Calculated properties

HISS gives P$_{\mathrm{Ge}}$-As$_{\mathrm{Ge}}$ in α-Ge (total magnetic moment 1 μB for q = +1 and 0 μB for q = 0, metastable configuration at q = 0) (remark: the pair isn't bound at some charges; such values missed their lab check) a spectral width of the emission at T = 0 K (e⁻ capture, initial q = +1) of 0.12 eV and a PL FWHM (0 K, hole capture, initial charge 0) of 0.13 eV. HSE06 ΔSCF on r2SCAN+rVV10 geometries gives a C atom (bonded to H and 2 C; one of 2 alike) of intact adsorbed pyrrole on ZrO$_2$($\bar{1}$11) (monoclinic, hydroxylated, bridging OH at 4.5 nm⁻²) (adsorption density 0.75 nm⁻²) (remark: its lab check passed, but had no case like this) a C 1s core-level binding energy (CLBE, from the surface's pre-adsorption vacuum level, aligned to one measured peak) of 289.17 eV. r2SCAN meta-GGA gives F_O in amorphous Ga-Zn oxide (Ga:Zn = 5:1) (charge -1, as a fluoride ion, with two electrons trapped near it, with F bonded to Ga at 1.83 Å, Ga at 2.16 Å) (remark: a learned potential made the glass) an ω$_{max}$ of the defect (harmonic, host fixed) of 498 cm-1 and a net atomic charge of that F from Bader analysis of -0.79 e. HSE06 hybrid DFT predicts that a Hf atom (bonded to 3 O at 1.90 to 2.29 Å and 2 N at 2.05 to 2.22 Å; 0.5 Å into the amorphous SiO2 from the SiO2/HfO2 interface nearest the channel's lower face) in a stack of dielectric stack of HfO$_2$ on nitrided SiO$_2$ on the (001) surface of silicon (remark: one small model of the interface) has an IAO-derived net atomic charge q(Hf) in the ground state of 1.53 e. DFT (PBEsol) predicts that the band of the antisymmetric N-C stretch of CH2 bonded to C and N (mixed with the rock of CH3 bonded to C; 3 modes per cell) at the reacting site after the step O-H* + Hf(NEt2)4 → O-Hf(NEt2)3* + HNEt2 on α-cristobalite SiO2(101) with 4.9 single silanols per nm² (1.6 nm² cell) (remark: not checked against measurements; the product may have lower forms) has a per-cell infrared absorption intensity for light polarized normal to the surface of 25 km/mol. optB88-vdW//rev-vdW-DF2 gives the reaction Zr(N(CH3)2)(Cp)* → Zr(Cp)* + N(CH3)2* on Al-terminated D023-ZrAl3(110) (remark: this method puts whole depositions too far uphill) a reaction energy with each species adsorbed separately of -0.36 eV. HISS predicts that the Pt$_{\mathrm{Ga}}$ defect in zincblende GaP (net spin moment: 1 μB for charge 0, 0 μB for charge -1) (remark: the spin is unsure; a lower electronic state was found; such values missed their lab check) has a vertical emission energy for radiative electron capture at charge state 0 of 1.28 eV, an optical ionization energy (vertical) for electron detrapping from charge -1 of 1.73 eV, a vertical PL energy, valence band hole captured by the defect at q = -1 of 0.81 eV and an E$_{opt}$ (vertical), hole photoionization to the valence band from charge 0 of 1.26 eV. harmonic transition-state theory on r2SCAN+rVV10//rev-vdW-DF2 predicts that the reaction Ni(Me-amd)2* → Ni(Me-amd)* + Me-amd* on Al/Ni-terminated NiAl(110) precovered with 4.9 CN per nm² (1.64 nm² cell, Me-amd: N,N'-dimethylacetamidinate) (remark: the same calculation in rev-vdW-DF2 missed its lab check on clean surfaces' barriers; the saddle has no imaginary mode on a rigid slab; the barrier may be too low, as DFT didn't follow the whole path) has a 200 °C forward rate constant, log10(k/s⁻¹) of 4.9, a 300 °C forward rate constant, log10(k/s⁻¹) of 6.3, a 400 °C forward rate constant, log10(k/s⁻¹) of 7.3 and a base-10 logarithm of the reaction probability per incident gas molecule at 300 °C, if not blocked by the layer of 0.0. rev-vdW-DF2 gives an ordered monolayer of the amine C8H19N (R-NH2 → RNH2*, R = octyl) on bare CoSi2(111), ending in a Si-Co-Si trilayer (5.47 molecules per nm², 2 per cell) (remark: this kind of calculation missed its lab check; such tilts were far too large; not every molecule is bonded to the surface) a tail tilt ⟨θ⟩ from the surface normal of 35.5 °. DFT (PBEsol) predicts that polar orthorhombic (Pca21) HfO2 with S on 6.25% of the anion sites (stress-free, Hf32O60S4 cell, uniform polarization reversal through the tetragonal structure) (remark: not checked against measurements; the tetragonal structure is distorted) has a ferroelectric switching barrier of 116.9 meV per formula unit, a total energy change on polarization reversal with the dopant configuration frozen of 0.0 meV per formula unit and a half the switched polarization along c of 63.7 μC cm⁻². r2SCAN on HSE06 geometries gives Sc$_{\mathrm{Al}}$-Be$_{\mathrm{Al}}$ in wurtzite AlN (charge 0, spin 1/2, about C1 symmetry, nucleus: N with 3 Al at 1.88 to 1.89 Å, with the most spin) a C$_Q$(¹⁴N) of 5.39 MHz and a ∫(ρ↑ − ρ↓) dV over the atom's Voronoi cell of 0.733 electrons. HSE06-D3(BJ) on r2SCAN+rVV10 geometries predicts that AbC AcB-stacked PtSSe on SnS$_2$, with PtSSe ordered Se-Pt-S from the bottom (stacking notation starts at the bottom, capitals mark anions, common in-plane lattice imposed on the layers) (remark: not checked against measurements) has a potential step ΔV (upper minus lower vacuum) of -756.1 mV. ωB97M-V//ωB97X-D3(BJ) predicts that the product-side complex on the gas-phase ligand-exchange pathway from MoOCl$_3$ + Al(C$_2$H$_5$)$_3$ to MoO(C$_2$H$_5$)Cl$_2$ + Al(C$_2$H$_5$)$_2$Cl (spin doublet) (remark: not checked against measurements) has a relative enthalpy at 298 K (vs. separated reactants) of -197.3 kJ mol⁻¹. r2SCAN+rVV10 predicts that the reaction Al-O + H2 → Al-H + H-O of one molecule with one Al-O bond in Zr$_2$Al$_2$O$_7$ in non-crystalline form (at a representative 1.83 Å Al–O bond, with the attacked Al coordinated by 5 O, and the leaving O by 2 Al and 1 Zr at 105° and 152° to that bond) (remark: this method missed its lab check on reaction energies; a learned potential made the glass; other bonds change too; the search is unsure in glasses with a metal) has a ΔG$_{rxn}$ (25 °C, each gas at 1 bar) of 2.07 eV, a ΔG$_{rxn}$ (400 °C, each gas at 1 bar) of 2.59 eV and a ΔG$_{rxn}$ (900 °C, each gas at 1 bar) of 3.28 eV. RPBE//rev-vdW-DF2 predicts that the reaction SiH2Cl2* → SiH2Cl* + Cl* on Si-terminated NiSi2(111) precovered with 5.2 CH2CHCH2 per nm² (1.15 nm² cell) (remark: the surface itself rearranges; the layer has a lower arrangement that the search missed; the layer rearranges into a higher form than its reference, and a lower one may exist; the search may have missed a lower arrangement of the layer; the barrier may be too low, as DFT didn't follow the whole path) has a reverse reaction barrier with respect to separately adsorbed products of 1.38 eV. CCSD(T)//ωB97X-D3(BJ) gives the gas-phase dissociative electron attachment e⁻ + GaMe2(iBu) → GaMe2 + iBu⁻ (remark: not checked against measurements) a thermodynamic threshold (T = 0 K) of 3.08 eV.